ferroelectric orthorhombic HfO$_{2}$, neutral oxygen vacancy (3-fold site), 24-atom supercell, O-rich conditions | r²SCAN | energy of formation: 6.86 eV
Ga3PAsSb (P3m1), neutral Li interstitial, 24-atom cell, from the pure elements | PBE (remark: doubtful: it includes the strain energy of another functional's geometry) | energy of formation: 0.48 eV
CaGa$_{2}$Sb$_{2}$ (No. 166), neutral gallium vacancy, 35-atom supercell, referenced to the pure elements | PBE | energy of formation: 1.39 eV
B-Nb$_{2}$O$_{5}$ (No. 15), neutral oxygen vacancy (next to 3 Nb), 28-atom supercell, O-rich conditions | PBE | energy of formation: 5.66 eV
TiSn$_{3}$O$_{8}$ (No. 21), neutral antisite titanium on the tin sublattice (site 1 of 2), 36-atom supercell, referenced to the pure elements | PBE | energy of formation: -4.12 eV
RbF (P63/mmc), neutral F vacancy, 32-atom cell, F-rich | SevenNet-l3i5 (machine-learned potential) | energy of formation: 4.26 eV
SnGe (P3m1), neutral Ge vacancy (site 3 of 4), 32-atom cell, Ge-rich | PBE (remark: doubtful: it includes the strain energy of another functional's geometry) | energy of formation: 0.66 eV
Ga$_{2}$TeSe (No. 156), neutral selenium vacancy (site 3 of 4), 48-atom supercell, referenced to the pure elements | PBE+D3 (remark: doubtful: it includes the strain energy of another functional's geometry) | energy of formation: 3.05 eV
PbSi$_{2}$Ge$_{3}$ (No. 156), neutral antisite germanium on the lead sublattice, 24-atom supercell, referenced to the pure elements | PET-OMAD-S (machine-learned potential) | energy of formation: -0.85 eV
Mn$_{2}$GaAlSn$_{2}$ (No. 99), neutral antisite tin on the gallium sublattice, 24-atom supercell, referenced to the pure elements | TPSS (remark: doubtful: it includes the strain energy of another functional's geometry) | energy of formation: 0.30 eV
Sn$_{3}$C$_{2}$Ge (No. 119), neutral tin vacancy (2-fold site), 30-atom supercell, referenced to the pure elements | PET-MAD-S 1.6 (machine-learned potential) | energy of formation: 1.20 eV
TaAsBr, neutral arsenic vacancy in a sheet, 36-atom supercell, referenced to the pure elements | r²SCAN (remark: doubtful: it includes the strain energy of another functional's geometry) | energy of formation: 1.31 eV
Sb$_{6}$SeTe$_{8}$ (No. 1), neutral antimony vacancy (site 6 of 6), 30-atom supercell, referenced to the pure elements | PBE+D3(BJ) (remark: doubtful: it includes the strain energy of another functional's geometry) | energy of formation: 2.11 eV
AgCuI$_{2}$ (No. 156), neutral antisite copper on the silver sublattice, 36-atom supercell, referenced to the pure elements | PBE (remark: doubtful: it includes the strain energy of another functional's geometry) | energy of formation: -0.03 eV
hexagonal GaN, neutral gallium vacancy, 36-atom supercell, Ga-rich conditions | PET-OMat-S+D3(BJ) (machine-learned potential) | energy of formation: 7.69 eV
MgGeN$_{2}$ (No. 166), neutral nitrogen vacancy, 28-atom supercell, referenced to the pure elements | PBEsol | energy of formation: 3.62 eV
YHfFe$_{4}$ (No. 216), neutral hafnium vacancy, 24-atom supercell, referenced to the pure elements | MACE-MPA-0 (machine-learned potential) | energy of formation: 1.94 eV
LiAuCuIn (F-43m), neutral In-on-Au antisite, 32-atom cell, from the pure elements | PBE+D4 (remark: doubtful: it includes the strain energy of another functional's geometry) | energy of formation: 0.63 eV
W$_{2}$Mo$_{2}$S$_{5}$Se$_{3}$ (No. 156), neutral tungsten vacancy (site 1 of 2), 36-atom supercell, referenced to the pure elements | r2SCAN+rVV10 (remark: doubtful: it includes the strain energy of another functional's geometry) | energy of formation: 6.35 eV
Nb$_{2}$CAs MAX phase (No. 194), neutral carbon vacancy, 32-atom supercell, referenced to the pure elements | PBEsol | energy of formation: 1.79 eV
Li$_{4}$CuCoO$_{4}$ (No. 10), neutral antisite copper on the cobalt sublattice, 40-atom supercell, referenced to the pure elements | PBE (remark: doubtful) | energy of formation: 0.33 eV
B1 MgO, neutral lithium interstitial, 54-atom supercell, O-rich conditions | PBEsol+D3(BJ) (remark: doubtful: it includes the strain energy of another functional's geometry) | energy of formation: 5.39 eV
InGaNAs (No. 160), neutral nitrogen vacancy, 28-atom supercell, referenced to the pure elements | RPBE (remark: doubtful: it includes the strain energy of another functional's geometry) | energy of formation: 0.94 eV
rock-salt GdS, neutral gadolinium vacancy, 32-atom supercell, Gd-rich conditions | PET-OMat-S (machine-learned potential) (remark: not the ground state) | energy of formation: 1.71 eV